## (110) orthorhombic CsO surface (space group #64), d_slab = 13.3 Å
PET-OMAD-S (machine-learned potential) results
specific surface energy: 0.2 J/m^2